a-Al2O3 with an OH site density of 7.2 sites/nm², trichloro(propyl)silane adsorbed, 1.11 nm² supercell, gas pressure 10 Pa by transition-state theory on rev-vdW-DF2//r2SCAN+rVV10 (remark: not checked against measurements; includes a surface proton's move; one patch of a glass that a learned potential made; the slab has a lower form) → log10(equilibrium coverage) of the molecularly adsorbed species at 250 °C, as a fraction of sites and with reactions neglected -9.2
amorphous In-Ga-Zn oxide (In:Ga:Zn = 4:2:3), O atom (bonded to 2 In and 1 Zn; 1.76 Å from the defect) at interstitial H (charge -1; as a hydroxyl; nearest metals Zn at 2.5 Å, Zn at 2.5 Å, In at 2.6 Å, In at 2.9 Å and In at 3.0 Å) by HSE06 on r2SCAN geometries (remark: such values missed their lab check; a learned potential made the glass; it may ionize in a larger cell; metals trap two of the electrons, and in HSE06 such forms are almost never as stable as charge +1) → electric quadrupole coupling constant C_Q of the O-17 nucleus 3.44 MHz
gaseous HfH(NMe2), name: (dimethylamido)hydridohafnium by ωB97X-D3(BJ) → Hirshfeld atomic charge of Hf 0.36 e, net Hirshfeld charge on the single-atom hydrogen ligand of the central hafnium -0.21 e, net charge on the dimethylamino ligand from Hirshfeld population analysis -0.14 e
c-Si, substitutional aluminum adjacent to oxygen in an interstitial position (Al_Si–O_i), charge 0, spin 1/2, about Cs symmetry, nucleus: Si with 4 Si at 2.36 to 2.37 Å, 3.66 Å from the atom with the most spin, mean of 2 alike by DD-PBE0 on HSE06 geometries (remark: this charge is never the stable one; probably depends on the cell's size; sensitive to the k-mesh; the isotropic part lacks core polarization) → ²⁹Si a_iso -5.21 MHz, silicon-29 dipolar hyperfine coupling constant (A∥ − A_iso)/2 -3.38 MHz
monoclinic InGaZnO4 (#10), hafnium substitutional on indium adjacent to a vacancy on the oxygen sublattice (Hf_In–V_O), with cation ordering, the In site having 6 O at 2.19 Å on average and the O site 1 Ga + 3 In at 2.15 Å on average, spin moment 1 μB at charge +2 and 0 μB at charge +1, metastable form taken at charge +1 by HSE06 (remark: one charge is never the lowest (negative U); the pair isn't bound at some charges; such energies were too low in their lab check) → optical ionization energy (vertical) for electron detrapping from charge +1 1.54 eV, vertical emission energy for radiative hole capture at charge state +1 1.48 eV
gas-phase dissociation AuCl(CNMe) → AuCl + CNMe, CNMe: methyl isocyanide by ωB97M-V//ωB97X-D3(BJ) (remark: not checked against measurements) → bond cleavage energy at 0 K 2.68 eV
MgO (Fm-3m), Cr on Mg's site, in its lowest form at each charge by HSE06 (remark: not checked against measurements) → relaxation volume (charge state +1, electron reservoir at the VBM) -1.0 Å³, Ω_rel for q = +1 with E_F at the conduction-band minimum 9.3 Å³
the gas-phase ion-pair formation e⁻ + LaF2 → LaF⁺ + F⁻ + e⁻ by ωB97M-V//ωB97X-D3(BJ) (remark: not checked against measurements) → E_th (thermochemical, 0 K) 8.76 eV
thermal ALD of Ir on Ir(111) from IrCp(CO)2, then N2O, doses: 10 Pa for 2 s then 100 Pa for 10 s, with 5 s purges by a mean-field microkinetic model on r2SCAN+rVV10//rev-vdW-DF2 (worse than guessing on published processes) (remark: this model missed its lab check; the precursor already loosens a ligand as it lands; the model has no sink for the precursor's carbon, so any that stays limits growth; self-limited growth) → net growth per cycle (GPC) of Ir at 400 °C 4.3 atoms/nm²
the reaction RuH2(PF3)3* → RuH2(PF3)2* + PF3* on Ru(0001) by harmonic transition-state theory on rev-vdW-DF2 (remark: this method missed its lab check on barriers; an earlier saddle may be higher) → log₁₀ of the forward rate constant k_f (s⁻¹) at 200 °C 10.8, log₁₀ of the forward rate constant k_f (s⁻¹) at 300 °C 11.1, log₁₀ of the forward rate constant k_f (s⁻¹) at 400 °C 11.4
Mo(N(CH3)2)4 adsorbed on Mo(110) precovered with 4.6 O per nm², 1.75 nm² cell by optB88-vdW//rev-vdW-DF2 (remark: the same calculation in rev-vdW-DF2 missed its lab check on clean surfaces) → binding energy to the surface (negative if bound) -3.59 eV
Ga in place of one Ni atom in the top plane of the ferromagnetic Ni(111) surface by r2SCAN+rVV10 on rescaled rev-vdW-DF2 geometries (remark: the same calculation in rev-vdW-DF2 missed its lab check on pure metals) → energy to replace one nickel atom with gallium, referred to gaseous GaH3 less 3/2 H2 and to ferromagnetic solid nickel -3.04 eV, E_seg (vs. equivalent site 4.0 Å deep, negative when this site is preferred) -0.53 eV
a-HfO2 with an OH site density of 6.7 sites/nm², reaction MoO2Cl2 → MoO2Cl* + Cl*, surface cell area 1.19 nm² by r2SCAN+rVV10 (remark: one patch of a glass that a learned potential made; other bonds change too; the saddle may be that of another motion) → Bader charge of the reacting Hf atom at the transition state 2.70 e, Bader charge of the reacting O atom at the transition state -1.09 e, Bader charge of the reacting Mo atom at the transition state 2.59 e, Bader charge of the reacting Cl atom at the transition state -0.74 e
zinc blende InAs, titanium substitutional on indium (Ti_In), charge state +1 by r2SCAN → titanium–arsenic distance for the 4 closest arsenic neighbors 2.50 Å
zinc-blende SiC (3C, F-43m) containing 7.6×10²⁰ Bi atoms/cm³ in place of 1.56% of the C atoms, without spin-orbit coupling, periodic arrangement of neutral dopant atoms, undoped bulk r2SCAN cell dimensions by TASK on r2SCAN geometries (remark: not checked against measurements; the valence band edge is ill-defined) → theoretical mean energy of the lowest impurity band in the gap (above the valence band edge) 0.05 eV, theoretical bottom of the lowest impurity band in the gap (above the valence band edge) -0.17 eV, theoretical top of the lowest impurity band in the gap (above the valence band edge) 0.59 eV, filling of the lowest impurity band in the gap 100 %, share on Bi of the lowest impurity band in the gap 28 %, share on Bi's neighbors of the lowest impurity band in the gap 14 %
Al(CH3)2Cl* dissociation into Al(CH3)Cl* and CH3* on Cu(111) by harmonic transition-state theory on optB88-vdW//rev-vdW-DF2 (remark: the same calculation in rev-vdW-DF2 missed its lab check on barriers) → log₁₀ of the forward rate constant k_f (s⁻¹) at 200 °C 7.1, log₁₀ of the forward rate constant k_f (s⁻¹) at 300 °C 8.1, log₁₀ of the forward rate constant k_f (s⁻¹) at 400 °C 8.8, log10 k_b (s⁻¹ per site, unit coverages) at 300 °C 11.2, log10 of the reaction probability per incident gas molecule at 300 °C -0.2